Compound; Symmetry; Method; Theoretical bandgap [eV]; experiment
EuFr₂O₇P₂; C2/c; r2SCAN; 0.53; -
Br₇Cs₂Cu₂Tl; I4/mmm; HSE06; 0.00; -
Bi₆GeSe₁₀; R3̄m; HSE06; 0.84; -
Ca2PBr; R-3m; HSE06; 2.30; -
BiMgMnO6; P-1; HSE06; 1.29; -
C6H24F2N12O10P2; P1; HSE06; 6.30; -
K4Tl3ScO8; R-3m; HSE06; 2.26; -
Ta2Fe3Al; P63/mmc; r2SCAN; 0.00; -
Au₃Mg₂; I4/mmm; r2SCAN; 0.00; -
Cs₂F₁₂NiPd₃; C2/m; HSE06; 2.38; -
C₁₄H₁₂Br₂HgN₂O₄; C2/c; HSE06; 4.35; -
K3InCl4; Cmmm; HSE06; 4.30; -
BiPSe₄; C2/c; r2SCAN+rVV10; 0.84; -
S₄Sc₂U; Cmcm; HSE06; 0.00; -
BaO₃Ti; C2/c; HSE06; 5.81; BaO3Ti (P4mm): band gap 3.4 eV
TlFeP3O9; P1; HSE06; 4.02; -
C₁₇H₁₆O₂; P1̄; r2SCAN+rVV10; 2.97; -
Br₆LiReTl; P3̄1c; HSE06; 2.49; -
C10H12Cl4CoN2; P-1; HSE06; 3.65; -
Sc6WO12; R-3; GW (G0W0 from r2SCAN); 5.06; -
F₅PtTl₂; Immm; HSE06; 2.58; -
KLiSnF4; P21/m; HSE06; 3.93; -
ClPtTe₄; C2/m; r2SCAN+rVV10; 0.26; -
CoH₆Li₄; P4/mnc; HSE06; 0.00; -
KMoO₈P₂; P2₁/c; HSE06; 3.23; -
IrP₄; P2₁/c; r2SCAN; 0.00; -
BaHf₂O₇Sr₂; I4/mmm; HSE06; 5.16; -
C₁₀H₁₅NO₂; P1̄; r2SCAN+rVV10; 2.69; -
Cs2SrZn2S4; C2/m; HSE06; 3.49; -
F₄O₂Zn₂; C2/m; HSE06; 4.65; -
Ag₆BaBi₂; P4/mmm; r2SCAN+rVV10; 0.00; -
BiK₂O₈PW; Ibca; HSE06; 5.34; -